Computed values

Q: What does RPBE give for Al [Fm-3m, cubic] (biaxial tension, εxx = εyy, σzz = 0, z ⊥ (111)) (remark: not checked against measurements)?
A: The ideal biaxial strength (first peak of the true stress) is 5.91 GPa and the engineering biaxial strain at the peak stress is 12 %.

Q: What does DFT-PBEsol give for Si substituting for Al at the (101)[010] symmetric tilt grain boundary in θ-CuAl2 (one solute atom per 0.92 nm²) (remark: not checked against measurements; a lower structure of the clean boundary exists)?
A: The segregation energy from a substitutional site in bulk CuAl2 (negative if bound) (most stable site) is -0.03 eV.

Q: What does DFT (r2SCAN) give for a Ga atom (neighbours O at 1.82, 1.89, 1.90 and 1.92 Å; nearest metal Zn at 3.03 Å; 4.65 Å from the defect) at an O vacancy (charge +1; the missing O was bonded to 2 Ga and 1 Zn; nearest metals Ga at 1.6 Å, Zn at 2.6 Å, Ga at 2.7 Å, Ga at 2.9 Å and Ga at 3.1 Å) in amorphous In-Ga-Zn oxide (In:Ga:Zn = 1:2:1) (remark: not checked against measurements; a learned potential made the glass; this method's Ga and In couplings were 30 to 70% too small in two measured radicals; the isotropic part lacks core polarization; this form is never the stable one in HSE06)?
A: The isotropic ⁶⁹Ga hyperfine coupling is 105 MHz, the principal ⁶⁹Ga hyperfine value (smallest in size) is 101 MHz, the principal ⁶⁹Ga hyperfine value (middle in size) is 102 MHz and the principal ⁶⁹Ga hyperfine value (largest in size) is 112 MHz.

Q: What does hybrid DFT (HSE06) give for the B-Si pair (B_Si–Si_i) in diamond cubic Si (ground-state configuration in each charge state)?
A: The change in formation energy at a hydrostatic volume change of -1.5% (charge -1, Fermi level at the valence band top) is 8 meV, the change in formation energy at a hydrostatic volume change of +1.5% (charge -1, Fermi level at the valence band top) is -11 meV, the change in formation energy at -2% biaxial strain in the (001) plane in the most favourable orientation (charge -1, Fermi level at the valence band top) is -165 meV, the change in formation energy at +2% biaxial strain in the (001) plane in the most favourable orientation (charge -1, Fermi level at the valence band top) is -270 meV, the change in formation energy at -1% strain under uniaxial stress along [110] in the most favourable orientation (charge -1, Fermi level at the valence band top) is -153 meV and the change in formation energy at +1% strain under uniaxial stress along [110] in the most favourable orientation (charge -1, Fermi level at the valence band top) is -153 meV.

Q: What does DFT (r2SCAN) give for an O atom (bonded to 2 In and 2 Ga; 2.99 Å from the defect) at an O vacancy holding two H (charge +2; as one H on metal and a hydroxyl; the missing O was bonded to 3 In and 1 Zn; nearest metals In at 2.0 Å, In at 2.3 Å, In at 2.4 Å, Zn at 2.4 Å and Zn at 3.0 Å) in amorphous form of InGaZnO4 (remark: not checked against measurements; a learned potential made the glass; without the cell's charged background, about 0.2 eV higher per unit of positive charge; with the core hole its sign may differ)?
A: The initial-state O 1s binding-energy shift (relative to its element's mean in the defect-free film) is 0.24 eV and the initial-state O 1s binding-energy shift (relative to the same atom without the defect) is 0.12 eV.

Q: What does DFT (r2SCAN) give for F on O's site in α-quartz SiO2 [P3221] (charge +1, atom: Si with 3 O at 1.57 to 1.58 Å and 1 F at 1.77 Å, 1.8 Å from the defect)?
A: The Bader charge of Si (ground state) is 3.23 e and the change in the Bader charge of Si (from the perfect crystal) is 0.00 e.

Task: estimate the ωB97M-V//ωB97X-D3(BJ) result for gaseous In(CF3)3 (name: tris(trifluoromethyl)indium).
Answer: F 2p share of the orbital emptied by vertical ionization 40 %, C 2p share of the orbital emptied by vertical ionization 27 %, In 5p share of the orbital emptied by vertical ionization 15 %, C 2s share of the orbital emptied by vertical ionization 12 %, share of the orbital emptied by vertical ionization that lies outside the free atoms' occupied shells 5 % and root-mean-square radius of the orbital emptied by vertical ionization 2.2 Å

Q: What does RPBE give for TiN [Fm-3m] (in uniaxial strain normal to (110), lateral lattice held) (remark: not checked against measurements; in r2SCAN an instability sets in before the peak)?
A: The ideal strength in uniaxial strain (first peak of the true stress) is 51.2 GPa and the engineering tensile strain at the peak stress is 30 %.